First-principles data

Task: estimate the r²SCAN result for tetragonal Cs3F5OTi (#107).
Answer: electron effective mass in the ab plane 10 m₀

Task: estimate the r2SCAN+rVV10 result for BaLaSe2 (P63/mmc).
Answer: La quadrupolar coupling magnitude 6.47 MHz, highest La NQR frequency 1.39 MHz, principal component of the electric field gradient at the selenium site -0.43 ×10²¹ V/m² and asymmetry parameter of the electric field gradient at Se 0.00

Task: estimate the r2SCAN+U result for monoclinic O8Si2V3 (#7).
Answer: modulus of rigidity (G) 98.8 GPa, E 252 GPa, Poisson ratio (ν) 0.27, crystallographic density Dx 4.25 g/cm3, hydrostatic bulk modulus 185 GPa and universal anisotropy factor AU 0.12

Q: What does r²SCAN give for Mg12InGa6 (R-3)?
A: The E_form is -0.08 eV/atom.